Calculated properties

compound  symmetry  theory  result
rhombohedral Ir$_{3}$CrY$_{2}$  R$\bar{3}$m  r2SCAN meta-GGA  V$_{zz}$(Ir) -22.4 ×10²¹ V/m²; Ir-site field-gradient asymmetry parameter 0.92; Ir quadrupolar coupling constant C$_{Q}$ (absolute value) 442 MHz; Ir NQR frequency ν$_{NQR}$ (highest line) 250 MHz
Ce3Au2Sb3  P63/mmc  r²SCAN+rVV10  V$_{zz}$(Au) -6.73 ×10²¹ V/m²; Au-site field-gradient asymmetry parameter 0.01; Au quadrupolar coupling constant C$_{Q}$ (absolute value) 89.0 MHz; Au NQR frequency ν$_{NQR}$ (highest line) 44.5 MHz
monoclinic Al$_{3}$Ir$_{2}$Mg$_{2}$  C2/m  r2SCAN meta-GGA  V$_{zz}$(Ir) -22.6 ×10²¹ V/m²; Ir-site field-gradient asymmetry parameter 0.36
orthorhombic In$_{4}$AuIrY$_{2}$  Amm2  r2SCAN meta-GGA  V$_{zz}$(Ir) 12.3 ×10²¹ V/m²; Ir-site field-gradient asymmetry parameter 0.00; Ir quadrupolar coupling constant C$_{Q}$ (absolute value) 243 MHz; Ir NQR frequency ν$_{NQR}$ (highest line) 121 MHz; V$_{zz}$(Au) 13.7 ×10²¹ V/m²; Au-site field-gradient asymmetry parameter 0.54
tetragonal Zn$_{3}$Au$_{2}$Pd  P4/mmm  r2SCAN meta-GGA  V$_{zz}$(Au) 1.86 ×10²¹ V/m²; Au-site field-gradient asymmetry parameter 0.00
monoclinic Ga$_{7}$Ir$_{2}$Mg$_{3}$  C2/c  r2SCAN meta-GGA  V$_{zz}$(Ir) -4.75 ×10²¹ V/m²; Ir-site field-gradient asymmetry parameter 0.64; Ir quadrupolar coupling constant C$_{Q}$ (absolute value) 93.8 MHz; Ir NQR frequency ν$_{NQR}$ (highest line) 50.0 MHz
tetragonal OsKRb$_{2}$O$_{4}$  I4/mmm  r2SCAN meta-GGA  V$_{zz}$(Os) 64.4 ×10²¹ V/m²; Os-site field-gradient asymmetry parameter 0.41; Os quadrupolar coupling constant C$_{Q}$ (absolute value) 1339 MHz; Os NQR frequency ν$_{NQR}$ (highest line) 688 MHz
Gd2Au  Pnma  r2SCAN meta-GGA  V$_{zz}$(Au) -15.0 ×10²¹ V/m²; Au-site field-gradient asymmetry parameter 0.48; Au quadrupolar coupling constant C$_{Q}$ (absolute value) 198 MHz; Au NQR frequency ν$_{NQR}$ (highest line) 103 MHz
orthorhombic PtIr$_{5}$Ti$_{2}$  Pbam  r2SCAN meta-GGA  V$_{zz}$(Pt) -3.00 ×10²¹ V/m²; Pt-site field-gradient asymmetry parameter 0.08
monoclinic IrRh$_{2}$CoO$_{8}$  P2/m  r²SCAN+U  V$_{zz}$(Co) -1.92 ×10²¹ V/m²; Co-site field-gradient asymmetry parameter 0.25; Co quadrupolar coupling constant C$_{Q}$ (absolute value) 19.5 MHz; Co NQR frequency ν$_{NQR}$ (highest line) 4.16 MHz
triclinic PtNi$_{7}$Si$_{8}$  P$\bar{1}$  r2SCAN meta-GGA  V$_{zz}$(Pt) 8.78 ×10²¹ V/m²; Pt-site field-gradient asymmetry parameter 0.22
PtCu6Ga2  C2/c  r2SCAN meta-GGA  V$_{zz}$(Pt) -11.4 ×10²¹ V/m²; Pt-site field-gradient asymmetry parameter 0.64
orthorhombic Pt$_{5}$IrFe$_{6}$  Immm  r2SCAN meta-GGA  V$_{zz}$(Ir) 2.77 ×10²¹ V/m²; Ir-site field-gradient asymmetry parameter 0.28; Ir quadrupolar coupling constant C$_{Q}$ (absolute value) 54.7 MHz; Ir NQR frequency ν$_{NQR}$ (highest line) 27.7 MHz
monoclinic AuKCsF$_{6}$  Cm  r2SCAN meta-GGA  V$_{zz}$(Au) -25.2 ×10²¹ V/m²; Au-site field-gradient asymmetry parameter 0.08; Au quadrupolar coupling constant C$_{Q}$ (absolute value) 333 MHz; Au NQR frequency ν$_{NQR}$ (highest line) 167 MHz
monoclinic Mg$_{2}$La$_{6}$Ca  C2/m  r2SCAN meta-GGA  V$_{zz}$(Ca) 1.08 ×10²¹ V/m²; Ca-site field-gradient asymmetry parameter 0.47; Ca quadrupolar coupling constant C$_{Q}$ (absolute value) 1.06 MHz; Ca NQR frequency ν$_{NQR}$ (highest line) 0.222 MHz; V$_{zz}$(Mg) -0.16 ×10²¹ V/m²; Mg-site field-gradient asymmetry parameter 0.53
Hf2Ir  I4/mcm  r2SCAN meta-GGA  V$_{zz}$(Hf) 25.6 ×10²¹ V/m²; Hf quadrupolar coupling constant C$_{Q}$ (absolute value) 2088 MHz; V$_{zz}$(Ir) -12.3 ×10²¹ V/m²; Ir-site field-gradient asymmetry parameter 0.00
monoclinic AuRbSe$_{2}$S  C2/c  r²SCAN+rVV10  V$_{zz}$(Au) -49.0 ×10²¹ V/m²; Au-site field-gradient asymmetry parameter 0.04
monoclinic Zn$_{6}$AuPt$_{3}$  P2$_{1}$/m  r2SCAN meta-GGA  V$_{zz}$(Au) -9.86 ×10²¹ V/m²; Au-site field-gradient asymmetry parameter 0.07; Au quadrupolar coupling constant C$_{Q}$ (absolute value) 130 MHz; Au NQR frequency ν$_{NQR}$ (highest line) 65.2 MHz
triclinic Ir$_{2}$Ni$_{6}$Mn  P$\bar{1}$  r2SCAN meta-GGA  V$_{zz}$(Ir) -3.37 ×10²¹ V/m²; Ir-site field-gradient asymmetry parameter 0.84
rhombohedral AuPt$_{2}$RhBa$_{6}$  R3  r2SCAN meta-GGA  V$_{zz}$(Rh) -1.64 ×10²¹ V/m²; Rh-site field-gradient asymmetry parameter 0.00; V$_{zz}$(Au) -7.26 ×10²¹ V/m²; Au-site field-gradient asymmetry parameter 0.00; Au quadrupolar coupling constant C$_{Q}$ (absolute value) 96.0 MHz; Au NQR frequency ν$_{NQR}$ (highest line) 48.0 MHz
orthorhombic Pt$_{3}$Co$_{4}$Fe  Immm  r2SCAN meta-GGA  V$_{zz}$(Fe) -1.57 ×10²¹ V/m²; Fe-site field-gradient asymmetry parameter 0.12
orthorhombic AuCeCsSe$_{3}$  Cmcm  r²SCAN+rVV10  V$_{zz}$(Au) -9.33 ×10²¹ V/m²; Au-site field-gradient asymmetry parameter 0.02
orthorhombic Ga$_{3}$PtRh  Immm  r2SCAN meta-GGA  V$_{zz}$(Pt) 15.8 ×10²¹ V/m²; Pt-site field-gradient asymmetry parameter 0.21
hexagonal IrRuMg$_{4}$Si$_{2}$  P$\bar{6}$m2  r2SCAN meta-GGA  V$_{zz}$(Ir) -3.34 ×10²¹ V/m²; Ir-site field-gradient asymmetry parameter 0.00; Ir quadrupolar coupling constant C$_{Q}$ (absolute value) 65.9 MHz; Ir NQR frequency ν$_{NQR}$ (highest line) 33.0 MHz